Simulation summary

Q: What does r2SCAN+DMFT at 600 K give for Li2AgO2 (space group Immm) (double counting: following, bands: r2scan, kelvin: 600)?
A: The share of the density of states projected onto magnetic ions at the poorer edge of that gap is 35 %.

Task: estimate the r2SCAN+rVV10 result for NiBTe₃ (space group #148).
Answer: density 6.93 g/cm3, formation energy with respect to competing phases 68 meV per atom, energy of cohesion 3.82 eV per atom and total density of states (TDOS) at EF 0.28 per eV per atom

Task: estimate the r2SCAN result for SrSc₂TiS₆ (space group #193) (ISPIN = 1).
Answer: density 2.78 g/cm3 and energy of cohesion 5.27 eV per atom

Q: What does r2SCAN+rVV10 give for Hf₂PNS (space group #156)?
A: The mean atomic volume is 16.7 Å3/atom.

Task: estimate the r2SCAN+U result for Gd₂Ni₂O₅ (space group #123).
Answer: energy lowering from the most stable collinear to a spiral spin structure 0.0 meV per magnetic atom, share of the cost of twisting the spins removed by exchange frustration 10 %, canting angle from collinear alignment of the spin spiral's closest spins that rotate relative to each other 0.00 degrees and spin rotation per unit length along the spiral propagation direction 0 ° per nm

Task: estimate the r2SCAN+U result for NiO (space group P63/mmc).
Answer: modulus of rigidity 93 GPa and elastic modulus (E) 243 GPa
Experimentally, NiO (Fm-3m) has a shear modulus of 84 GPa (298 K, fully dense) and a Young's modulus of 220 GPa (298 K, fully dense).

Q: What does r2SCAN+rVV10 give for ZrMnP₂S (space group #11)?
A: The enthalpy of formation is -0.94 eV per atom.

Task: estimate the r2SCAN+rVV10 result for a (145̄0) slab of indium monoselenide (space group #148) (remark: may be polar).
Answer: surface energy per unit area 0.44 J/m^2

Q: What does r2SCAN give for Cs₂Au₂Sn (space group #122)?
A: The density is 6.86 g/cm3, the formation energy with respect to competing phases is -19 meV per atom and the energy of cohesion is 2.70 eV per atom.

Task: estimate the r2SCAN result for Fe9Rh4Pd3 (space group Pm-3m).
Answer: mean atomic volume 13.4 Å3/atom

Q: What does r2SCAN+rVV10 give for Mn₅PtAs₂ (space group #11)?
A: The enthalpy of formation is -0.35 eV per atom.

Q: What does r2SCAN give for V₂NiSb₂ (space group #187)?
A: The net spin moment is 0.00 μB per atom.